First-principles data

harmonic transition-state theory on optB88-vdW//rev-vdW-DF2 gives the surface step CH₃C(CH₃)N* + O* → CH₃C(CH₂)N* + OH* on the (110) face of molybdenum (remark: the same calculation in rev-vdW-DF2 missed its lab check on barriers) a lg(k_f/s⁻¹) at 200 °C, site-normalised, unit coverages of -0.8, a lg(k_f/s⁻¹) at 300 °C, site-normalised, unit coverages of 1.5, a lg(k_f/s⁻¹) at 400 °C, site-normalised, unit coverages of 3.2 and a log10(k_rev/s⁻¹) at 300 °C, per site at unit coverages of 6.7.